r2SCAN+rVV10 predicts that Cd4ZnS5 (space group R3m) has an effective hole mass mh* along the direction of largest mass of 3.66 m₀, a splitting between the top two valence bands at the VBM of 0.00 eV, a minimum energy spacing between the highest and second-highest valence bands near the band edge of 0.00 eV and a depth of the highest opposite-spin valence state below the valence band maximum of 0.00 eV.
a calculation of effective masses (r2SCAN on HSE06's structure, without spin-orbit coupling) gives calcium scandate (space group Cmce, no. 64) (remark: or more) an effective hole mass mh* along the direction of largest mass of 50 m₀.
DFT-r2SCAN gives HgAg₂GeSeS₃ (space group Cm, no. 8) an effective hole mass mh* along the direction of largest mass of 2.97 m₀, a splitting between the top two valence bands at the VBM of 0.07 eV, a minimum energy spacing between the highest and second-highest valence bands near the band edge of 0.02 eV and a depth of the highest opposite-spin valence state below the valence band maximum of 0.00 eV.
a calculation of effective masses (r2SCAN on HSE06's structure, without spin-orbit coupling) predicts that Ba4SiBr4 (space group C2/m) (remark: or more) has an effective hole mass mh* along the direction of largest mass of 50 m₀.
r2SCAN+rVV10 gives MgAl2Se4 (space group R-3m) (remark: or more) an effective hole mass mh* along the direction of largest mass of 50 m₀.
r2SCAN+rVV10 predicts that luzonite-type In3GaAs4 (space group P-43m) has an effective hole mass mh* along the direction of largest mass of 0.45 m₀, a splitting between the top two valence bands at the VBM of 0.00 eV, a minimum energy spacing between the highest and second-highest valence bands near the band edge of 0.00 eV and a depth of the highest opposite-spin valence state below the valence band maximum of 0.00 eV.
r2SCAN+rVV10 predicts that LaY3S6 (space group P21/m) has an effective hole mass mh* along the direction of largest mass of 1.68 m₀, a splitting between the top two valence bands at the VBM of 0.47 eV, a minimum energy spacing between the highest and second-highest valence bands near the band edge of 0.37 eV and a depth of the highest opposite-spin valence state below the valence band maximum of 0.00 eV.
DFT-r2SCAN gives B20 RuGe (space group P213) an effective hole mass mh* along the direction of largest mass of 1.97 m₀, a splitting between the top two valence bands at the VBM of 0.36 eV, a minimum energy spacing between the highest and second-highest valence bands near the band edge of 0.14 eV and a depth of the highest opposite-spin valence state below the valence band maximum of 0.00 eV.
DFT-r2SCAN gives Tb₂CaS₄ (space group I-42d, no. 122) an effective hole mass mh* along the direction of largest mass of 5.51 m₀, a splitting between the top two valence bands at the VBM of 0.00 eV, a minimum energy spacing between the highest and second-highest valence bands near the band edge of 0.00 eV and a depth of the highest opposite-spin valence state below the valence band maximum of 0.00 eV.